First-principles data

compound & system & functional & result \\
\hline
vacancy-compensated Ca-doped Pca2₁ HfO2, Ca on 3.12% of cation sites and vacancies on 1.56% of O sites & (111) film, +2% epitaxial strain, one Hf31CaO63 SQS supercell & r²SCAN+rVV10 & effective coordination number of Ca 5.9; mean bond length of Ca 2.313 Å; effective coordination number of Hf 6.6; mean bond length of Hf 2.137 Å; effective coordination number of O 3.4; mean bond length of O 2.140 Å \\
P21/c Hf0.5Zr0.5O2 with 3.12% of the cations replaced by Ca, charge-balanced by O vacancies at 1.56% site concentration & film constrained in plane to the (001) net of the polar phase, biaxially strained by +2%, own lowest-energy orientation, alloy modeled by one Zr16Hf15CaO63 SQS & r²SCAN+rVV10 & effective coordination number of Ca 5.9; mean bond length of Ca 2.269 Å; effective coordination number of Hf 6.6; mean bond length of Hf 2.122 Å; effective coordination number of Zr 6.6; mean bond length of Zr 2.137 Å \\